First-principles data

[DFT (PBEsol)] Fe2Pt3Mn3 in P4mm (remark: doubtful): density = 14.22 g/cm³, mean distance to the nearest neighbour = 2.530 Å, lattice constant a = 3.691 Å, lattice constant c = 7.385 Å, mean distance from the Mn site to its 12 nearest neighbours = 2.559 Å
[HSE06 hybrid DFT] Ag3CuS2 in Ibam: calculated smallest direct gap = 2.272 eV; vs observed: Ag3CuS2 (jalpaite, I41/amd): band gap 1.05 eV (298 K, direct)
[DFT (PBEsol)] Ti4CN3 in Pm-3m, +1% uniaxial strain along [110]: density of states within about 0.2 eV of the Fermi level = 0.364 states/eV per atom, energy relative to the unstrained cell = 1.339 meV/atom, uniaxial stress, positive in tension = 4.675 GPa
[DFT-LDA] NbSI2, 2D slab: mean electron mass = 0.29 m_e